We ran RPBE on r2SCAN geometries on the recoil ejection of Hf(OH) from the surface of amorphous HfO2 with 6.7 OH per nm² (kick along the outward normal to the group Hf(OH) as a whole, which has 6 Hf-O bonds to the surface and whose Hf lies 2.22 Å below the highest atom, 1.19 nm² cell at 0 K) (remark: not checked against measurements; a learned potential made the glass) and found that its unrelaxed removal energy of neutral Hf(OH) (all atoms fixed) is 17.65 eV.

When Nb-doped Σ3 (112)[1-10] symmetric tilt grain boundary of fcc Cu (Cu substitutional site, 2.5 Å off the boundary plane, 1 solute/0.63 nm²) is calculated with r2SCAN (remark: this method missed its lab check), the impurity segregation energy with respect to the substitutional position in bulk Cu (negative = attractive) is -0.05 eV.

We ran PBEsol on the band of the C-H stretch of CH2 bonded to C and two Mo (the lower in wavenumber of 2 such; one mode per cell) at the reacting site after the step Et* → CH2=CH2* + H* (earlier: Et is adsorbed alone) on bare Mo(110) (1.1 nm² cell) (remark: the product may have lower forms) and found that its average length of the bonds undergoing the stretching vibration is 1.145 angstrom.

We ran HSE06 (relaxed in HSE06) on an O vacancy holding one H in amorphous In-Sc oxide (In:Sc = 5:1) (averaged over sites, EF = CBM, ½O2 and ½H2 references) (remark: a learned potential made the glass; not checked against measurements; some of its traps are shallow in r2SCAN, and may ionise in a larger cell; at some sites another trap is over 1 eV lower) and found that its formation energy of the defect in the -1 charge state is 4.81 eV.

We ran r2SCAN+rVV10 on (La, Mo):ZrO2, antipolar orthorhombic Pbca, La/(all cations) = 12.5%, Mo/(all cations) = 6.25% (stress-free, Zr26La4Mo2O64 SQS supercell, one configuration) and found that its volume per cation is 35.08 Å^3.

We ran harmonic transition-state theory on RPBE//rev-vdW-DF2 on the reaction Ru(tmm)(CO)3* → Ru(tmm)(CO)2* + CO* on Ru(10-15) precovered with 8.9 O per nm² (1.69 nm² cell, tmm: trimethylenemethane) (remark: the layer rearranges into a higher form than its reference, and a lower one may exist; an adsorbed state may be short-lived; the layer has a lower arrangement that the search missed; the barrier may be far too high, as the path may not begin at the reactant's lowest pose; the search may have missed a lower arrangement of the layer; may be too fast, as any rise to the separated fragments isn't counted) and found that its log10 of the rate constant of the forward reaction in s⁻¹ at 200 °C is 7.8, its log10 of the rate constant of the forward reaction in s⁻¹ at 300 °C is 8.7 and its log10 of the rate constant of the forward reaction in s⁻¹ at 400 °C is 9.3.

We ran r2SCAN+rVV10//rev-vdW-DF2 on the loss of one O atom from adsorbed CH2CH(CH2)O to the Ir(100) surface, leaving CH2CHCH2* and O* (remark: the same calculation in rev-vdW-DF2 missed its lab check) and found that its forward activation barrier from the adsorbed reactant is 0.70 eV.

We ran r2SCAN+rVV10 on SiMe3Cl adsorbed on bare GaP(110) (coverage 0.80 per nm², intact) (remark: this method missed its lab check) and found that its Ead (negative values indicate attraction to the surface) is -0.66 eV.

We ran HISS on a N dopant on an O site next to a H interstitial defect in IGZO (P2/m, No. 10) (ordered-cation cell, O site, neighbours 2 Ga + 2 Zn, d_avg = 2.03 Å, M = 1 μB (q = +1), M = 0 μB (q = 0), metastable at q = 0) (remark: one charge is never the lowest (negative U); the pair isn't bound at some charges; such barriers missed their lab check, and real ones can be far lower) and found that its classical thermal barrier for electron capture from the 1D configuration-coordinate model, starting charge state +1 is 0.07 eV, its Marcus electron-capture barrier, q = +1 is 0.06 eV, its classical hole-capture energy barrier from the crossing of the configuration-coordinate curves, initial charge 0 is 0.22 eV and its nonradiative hole capture barrier in the Marcus approximation, charge state 0 before capture is 0.07 eV.

When phosphorus (Cmce, No. 64) (black phosphorus structure, a < c < b, shear on (010) along [101], other stresses relaxed) is calculated with r2SCAN+rVV10, the volumetric strain at a shear strain of 1.4% is 0.0 %, the volumetric strain at a shear strain of 3.5% is 0.1 %, the volumetric strain at a shear strain of 7% is 0.5 %, the volumetric strain at a shear strain of 10.5% is 1.0 %, the volumetric strain at a shear strain of 12.2% is 1.3 % and the volumetric strain at a shear strain of 14% is 1.7 %.

When a single Pd adatom at a close-packed step of Ag(100) is calculated with transition-state theory on PBEsol with r2SCAN+rVV10's prefactor (remark: the same calculation in r2SCAN+rVV10 missed its lab check on barriers), the k_edge per path for hopping along the step foot (T = 25 °C) is 19000 s⁻¹, the k_edge per path for hopping along the step foot (T = 100 °C) is 870000 s⁻¹, the k_edge per path for hopping along the step foot (T = 250 °C) is 6.6e+07 s⁻¹ and the k_edge per path for hopping along the step foot (T = 400 °C) is 7.3e+08 s⁻¹.

When an O atom (bonded to 1 Si at 1.64 Å, 1 Hf at 2.16 Å and 1 Zr at 2.21 Å; 3.0 Å from the defect's centre; 0.1 Å into the orthorhombic Hf0.5Zr0.5O2 from the interface) at an O vacancy with added H (charge +1; 0.8 Å into the orthorhombic Hf0.5Zr0.5O2 from the interface) in a stack of orthorhombic Hf0.5Zr0.5O2(100) slab supported on non-crystalline SiO2 is calculated with PBEsol ΔSCF on HSE06 geometries (remark: atoms' shifts narrowly missed their lab check; one small model of the interface; the alloy is an ordered stand-in), the defect-induced shift in the O 1s binding energy of the same atom is 0.32 eV, the initial-state term of ΔEB(O 1s) relative to the same atom in the defect-free model is 0.38 eV and the final-state component of the O 1s CLS vs. the same atom in the defect-free cell is -0.06 eV.

We ran r2SCAN+rVV10 on rev-vdW-DF2 geometries on an ordered monolayer of the sulfonic acid C8H18O3S (R-SO3H → RSO3* + H*, R = octyl, H* on a surface anion) on bare (100)-oriented MgO surface (3.25 molecules/nm², 2 per cell) (remark: this kind of calculation missed its lab check; such changes were mostly too negative) and found that its coating-induced vacuum level shift without band bending is 0.98 eV.

When N on O's site next to N on O's site in monoclinic ZrO2 (P21/c) (charge +2, at a 3-fold site of O, C1 symmetry, local vibrational mode: the only one, mainly a stretch of N-N) is calculated with PBEsol at r2SCAN's lattice (remark: its lab check passed, but had no case like this; the ground state's spin is unsure), the harmonic vibrational wavenumber is 1463 cm⁻¹.

When the gas-phase reaction LaCp2F → LaCp2 + F is calculated with a collision-limit estimate on r2SCAN-D4//PBE0-D3(BJ) (remark: not checked against measurements), the upper bound on log10(k∞/s⁻¹) at 200 °C is -54.4, the upper bound on log10(k∞/s⁻¹) at 300 °C is -42.0 and the upper bound on log10(k∞/s⁻¹) at 400 °C is -33.2.

When a-InGaZnO (In:Ga:Zn = 2:1:1) with one O atom replaced by Cl (at an O site with original In–O bond lengths of 2.02, 2.06 and 2.12 Å) is calculated with DD-PBE0 (remark: a learned potential made the glass; not checked against measurements; one site in one model), the energy of the oxygen vacancy filling reaction with half a molecule of Cl2 (defect charge 0 unfilled and +1 filled, Fermi level at the conduction band minimum, negative if favoured) is -0.47 eV.